First-principles data

According to mBEEF, NbVO5 in Pnma (remark: doubtful: it includes the strain energy of another functional's geometry) has an enthalpy of formation of -2.77 eV/atom. According to r2SCAN+SOC, La8Ag2Al in C2/m (remark: doubtful: it includes the strain energy of another functional's geometry) has an enthalpy of formation of -0.18 eV/atom.